1. Ti2Mo2CN (I-4m2), at 3 GPa: DFT-r2SCAN electronic density of states near the Fermi level (within about 0.2 eV) 0.803 states/eV per atom
2. ZrV4N5 (Immm), +2.4% uniaxial strain along [100], other dimensions held: DFT-r2SCAN mean nearest-neighbor separation 2.057 Å, minimum first-shell coordination distance d$_{min}$ of N 2.029 Å, longest N bond length in the first coordination shell 2.297 Å
3. monoclinic AlGaIn2As4 (Cm): revPBE (remark: doubtful: it includes the strain energy of another functional's geometry) heat of formation -0.30 eV per atom
4. InAuH$_{4}$ (Cmmm): PBE+D3(BJ) cell volume per atom 11.7 Å³ per atom
5. Rh: DFT-PBE calculated density 12.15 g/cm^3, mean nearest-neighbor separation 2.709 Å, unit cell dimension a 3.832 Å, mean distance between the rhodium site and the 12 closest atoms 2.709 Å [experimental value: density = 12.42 g/cm³ (293 K, X-ray), a = 3.82 Å (fcc)]
6. Y3AlO6 (Cm): MACE-MPA-0 (machine-learned potential) cell volume per atom 13.6 Å³ per atom
7. rock-salt TaC (Fm-3m), -1.5% uniaxial strain along [111]: DFT-PBE (remark: doubtful: it includes the strain energy of another functional's geometry) strain energy 6.572 meV/atom
8. InGa4P3As2 (R3m), +2% biaxial strain in the (10-10) plane, other dimensions held: GFN1-xTB (tight binding) strain energy 8.808 meV/atom, avg. in-plane stress (+ = tension) 2.867 GPa
9. CuCoZr$_{2}$ (Pm), uniaxial [001] strain of +1.5%, laterally clamped: SevenNet-l3i5 (machine-learned potential) strain energy 1.571 meV/atom, applied uniaxial stress (σ > 0 for tension) 1.876 GPa
10. B2 AgMg (Pm$\bar{3}$m): WC electronic density of states near the Fermi level (within about 0.2 eV) 0.285 states/eV per atom, average band velocity magnitude at E$_{F}$ 12.86 10⁵ m/s, isotropically averaged Drude plasma energy 8.504 eV, mean ρ$_{0}$ × λ over crystal directions 9.133 10⁻¹⁶ Ω m²
11. TaZrHfN$_{3}$ (P2$_{1}$/m): revPBE heat of formation -1.49 eV per atom
12. GaBPAs (P3m1), biaxially strained by -0.8% in the (0001) plane: DFT (LDA) electronic density of states near the Fermi level (within about 0.2 eV) 0.141 states/eV per atom, strain energy 1.649 meV/atom, avg. in-plane stress (+ = tension) -1.734 GPa
13. AlInN$_{2}$ (P3m1), at 15 GPa: GW (G0W0 from PBE) calculated VBM–CBM gap 2.23 eV [experimental value: Al0.5In0.5N (alloy, wurtzite, P63mc): optical gap = 2.56 eV (film, sputtered on sapphire, degenerate n-type 10^20-10^21 cm-3, Burstein-Moss shifted)]
14. MgGeN2 (P3m1), at 6 GPa: DFT-PBEsol (remark: doubtful) minimum first-shell coordination distance d$_{min}$ of N 1.747 Å
15. Ta$_{2}$O$_{5}$ (Cmmm), +2.25% (001) biaxial strain, out-of-plane dimension fixed: revPBE (remark: without LO-TO splitting) top zone-centre optical mode 724 cm^-1
16. WMoO6 (Cmmm), at 10 GPa: DFT-r2SCAN unit cell dimension a 7.258 Å, cell length b 12.57 Å, c-axis length 7.500 Å, calculated density 5.470 g/cm^3, mean nearest-neighbor separation 1.874 Å, minimum first-shell coordination distance d$_{min}$ of O 1.869 Å